DFT results

r2SCAN+rVV10 predicts that orthorhombic HgAuCs in Cmcm has a magnetic moment per atom of 0.0 Bohr magnetons per atom. r²SCAN gives Ag3ReO5 in P-3 a magnetic moment per atom of 0.0 Bohr magnetons per atom. r²SCAN gives hexagonal GaTa₂Ti₂C₃ in P6₃/mmc a magnetic moment per atom of 0.0 Bohr magnetons per atom. r²SCAN gives trigonal K₂SiH₆ a magnetic moment per atom of 0.0 Bohr magnetons per atom. r²SCAN predicts that GdRu in Pm-3m has a magnetic moment per atom of 3.5 Bohr magnetons per atom. r2SCAN+rVV10 predicts that SrSnSe2 in Pmm2 has a magnetic moment per atom of 0.0 Bohr magnetons per atom. r²SCAN predicts that monoclinic Al₂BeS₄ in Pc has a magnetic moment per atom of 0.0 Bohr magnetons per atom. GGA-PBE predicts that orthorhombic Os₂TaB in Cmcm has a magnetic moment per atom of 0.0 Bohr magnetons per atom. r²SCAN gives cubic HgCuZr₂ in Fm-3m a magnetic moment per atom of 0.3 Bohr magnetons per atom. r²SCAN predicts that tetragonal Ta₃Hf₂C₄N in I4/mmm has a magnetic moment per atom of 0.0 Bohr magnetons per atom. r²SCAN gives tetragonal TlZn₂CuPd₆ in P4/nmm a magnetic moment per atom of 0.0 Bohr magnetons per atom. r²SCAN predicts that rhombohedral Fe₂S₃O₁₂ in R-3 has a magnetic moment per atom of 0.0 Bohr magnetons per atom. r²SCAN predicts that Co2Pt8As in P4/mmm has a magnetic moment per atom of 0.0 Bohr magnetons per atom. r2SCAN+U+rVV10 gives MnPoBr6 in R-3 (remark: the magnetic order is undecided) a magnetic moment per atom of 0.0 Bohr magnetons per atom. r²SCAN predicts that rhombohedral BeTa₃B₅ in R32 has a magnetic moment per atom of 0.0 Bohr magnetons per atom. r2SCAN+D4 predicts that triclinic O₄N₃H₉S₂ in P1 has a magnetic moment per atom of 0.0 Bohr magnetons per atom. r2SCAN+rVV10 gives rorisite (CaClF) in P4/nmm a magnetic moment per atom of 0.0 Bohr magnetons per atom. r²SCAN predicts that rhombohedral Sn₇Co₁₄Zr₁₃Te₆ in R3 has a magnetic moment per atom of 0.0 Bohr magnetons per atom. GGA-PBE gives cubic perovskite NbBaO₃ a magnetic moment per atom of 0.0 Bohr magnetons per atom. GGA-PBE predicts that hexagonal AlLi₈As in P6₃mc has a magnetic moment per atom of 0.0 Bohr magnetons per atom. r²SCAN gives triclinic BeBCN₃ in P1 a magnetic moment per atom of 0.0 Bohr magnetons per atom. GGA-PBE gives orthorhombic CuYBaSe₃ in Cmcm a magnetic moment per atom of 0.0 Bohr magnetons per atom. r²SCAN predicts that orthorhombic CuSO₄ in Cmcm has a magnetic moment per atom of 0.0 Bohr magnetons per atom. r²SCAN gives Ce2GdSi6 in P6/mmm a magnetic moment per atom of 0.0 Bohr magnetons per atom. r²SCAN predicts that YAlF6 in R-3 has a magnetic moment per atom of 0.0 Bohr magnetons per atom. r²SCAN predicts that RhAl2 in I4/mmm has a magnetic moment per atom of 0.0 Bohr magnetons per atom. r²SCAN gives Ti2InN in P63/mmc a magnetic moment per atom of 0.0 Bohr magnetons per atom. r²SCAN predicts that orthorhombic Pd₄Eu₂LaAs₄ in Pmmm (remark: the magnetic order is undecided) has a magnetic moment per atom of 1.3 Bohr magnetons per atom. r²SCAN gives orthorhombic AgPd₂Ca₂ in Immm a magnetic moment per atom of 0.0 Bohr magnetons per atom. r2SCAN+D4 predicts that orthorhombic CN₂S₂Cl₂ in Fmm2 has a magnetic moment per atom of 0.0 Bohr magnetons per atom. r²SCAN predicts that tetragonal Fe₄CeB₄ in P4₂/n has a magnetic moment per atom of 0.0 Bohr magnetons per atom. r2SCAN+U gives LaMn3Rh4O12 in Im-3 a magnetic moment per atom of 0.0 Bohr magnetons per atom.